First-principles data

Calculations on the transition state of the gas-phase ligand exchange Al(CH3CH(CH3)O)(CH3)2 + Si2H6 → AlH(CH3)2 + CH3CH(CH3)OSiH2SiH3 (singlet path) with ωB97X-D3(BJ) yield a bond-forming Si···O distance of 1.91 angstrom and a Mayer bond order between the bond-forming Si and O atoms of 0.53.
With B3LYP-D4/C-PCM, we obtain for the second intermediate in the aqueous cleavage of the Si-O bond of Si(OH)2F-OSi(OH)3 (a cluster model of SiO2) by water (helped by acetic acid) (3 further explicit waters, etchant at 1 mol/L, associative path; at this point: adduct) a Si–O_LG distance (LG: leaving group) of 1.892 angstrom.